Formula & Symmetry & Case & Functional & Remark & Electron work function [eV] \\
\hline
SnPdSe3 & - & P(Se) center (next to 3 Pd) in a sheet, substitution level 1/12 & TM & - & 5.20 \\
ScTe & P4/nmm & (110) surface, 8.4 Å film & DFT (PBEsol) & - & 3.30 \\
Zn2V3N (001) surface & P4132 & film 8.1 angstroms in thickness & AM05 & - & 3.39 \\
Au2InSn & Pmmn & (100) surface, 4.2 Å film & hybrid DFT (HSE06) & doubtful & 4.17 \\
Cr5V4 (100) surface & I4/mmm & film 8.6 angstroms in thickness & HSEsol & - & 3.76 \\
Ru2Si (010) surface & Pnma & film 4.0 angstroms in thickness & DFT (r2SCAN) & - & 4.71 \\
SnY5S4 (100) surface & I4/m & film 13.3 angstroms in thickness & DFT (r2SCAN) & - & 2.75 \\
WTa4Se10 & - & free-standing 2D crystal & rMS-RPBEl & - & 5.20 \\
NiRuY2 (110) surface & P4/mmm & film 9.5 angstroms in thickness & DFT (r2SCAN) & - & 3.47 \\
Zn2La3 (110) surface & I4/mmm & film 7.9 angstroms in thickness & vdW-DF3-opt2 & - & 3.30 \\
CoZr2Sc & - & slab cut parallel to the (100) plane, roughly 9 angstroms thick, using the ordered phase's crystallographic axes & DFT (r2SCAN) & - & 3.51 \\
Fe4TaHf3 (110) surface & P4/mmm & film 6.5 angstroms in thickness & DFT (PBEsol) & - & 4.41 \\
Ti2Se3 & P21/m & (010) surface, 8.8 Å film & DFT-LDA & - & 4.99 \\
Au2Cu13 & P-1 & (001) surface, 11.0 Å film & AM05 & - & 4.47 \\
Sn2Zn2Sr (010) surface & P21/m & film 4.5 angstroms in thickness & v2-sregTM & doubtful & 3.66 \\
SnV7 (100) surface & I4/mmm & film 10.6 angstroms in thickness & vdW-DF3-opt1 & - & 4.70 \\
Ag3Cu7 & P4/mmm & (101) surface, 8.4 Å film & hybrid DFT (HSE06) & - & 4.15 \\
AlZn3V3 (0001) surface & P63/m & film 6.5 angstroms in thickness & DFT (r2SCAN) & - & 4.48 \\
Zn2Ag5Ba (100) surface & Immm & film 10.4 angstroms in thickness & DFT (r2SCAN) & - & 3.37 \\
Ga2Zn2Y (100) surface & P4/nmm & film 4.1 angstroms in thickness & DFT (PBEsol) & - & 4.09 \\
InAuNi2 (100) surface & I-4m2 & film 5.7 angstroms in thickness & hybrid DFT (HSE06) & - & 4.52 \\
GaPt2Mg4Ge & - & slab cut parallel to the (11-20) plane, roughly 11 angstroms thick, using the ordered phase's crystallographic axes & DFT (PBEsol) & - & 4.26 \\
In2PdPtBa (100) surface & P4/nmm & film 7.1 angstroms in thickness & DFT (PBEsol) & doubtful: the cells may differ in a second way, such as a distortion that only some of them made, so their differences needn't come from the stated change & 3.61 \\
Sc2BaS3 (11-20) surface & P-3m1 & film 7.6 angstroms in thickness & DFT (r2SCAN) & - & 2.22 \\
Ta8Nb3 & C2/m & (110) surface, 13.3 Å film & hybrid DFT (HSE06) & - & 4.12 \\
florenskyite (FeTiP) & - & (001)-oriented surface, film 13.4 angstroms in thickness & DFT (r2SCAN) & doubtful & 3.86 \\
Au2VNb2 (001) surface & I4/mmm & film 15.2 angstroms in thickness & hybrid DFT (HSE06) & - & 4.76 \\
ScHfIr2 & I4/mmm & (100) surface, 6.6 Å film & r2SCAN+D3(BJ) & - & 4.31 \\
Pt3Ti2 (010) surface & Cmcm & film 7.1 angstroms in thickness & hybrid DFT (HSE06) & - & 4.52 \\
Nb4TaGe3 (100) surface & I4/mcm & film 10.1 angstroms in thickness & DFT (PBEsol) & - & 4.36 \\
Ag2Sr2Ge (010) surface & C2/c & film 11.9 angstroms in thickness & rev-vdW-DF2 & - & 3.02 \\
Ir2BaAs2 (100) surface & I4/mmm & film 6.1 angstroms in thickness & r2SCAN+rVV10+SOC & - & 3.95 \\